r2SCAN predicts that Ti₃Mn₃SnGe₂ (space group No. 189) has a maximum local magnetic moment of 3.49 μB, a spontaneous magnetization of 0.62 T, an absolute DOS spin polarization at EF of 3 % and a min(E_non-FM) − EFM of 145.1 meV per magnetic atom.